Calculated properties

a Si vacancy near the interface of SiO2 on Si0.75Ge0.25(001) strained to Si, 2.0 Å into the Si0.75Ge0.25 from interface 2, at a site bonded to 4 Si; HSE (remark: one site in one model; one charge is only metastable; a nearby site is lower; a lower state of another sort isn't counted; the defect moves or rebonds away from this site; includes a wider rearrangement of the stack; the carrier is trapped on other atoms nearby; not converged with the cell's size; this method missed its lab check; includes rebonding); vertical trap level above EV of Si0.75Ge0.25, charge state +1 → 0: 0.56 eV; energy gained by relaxing the defect in charge state 0 from the geometry of charge state +1: 1.83 eV; total mass-weighted displacement, +1/0: 28.1 amu^½ Å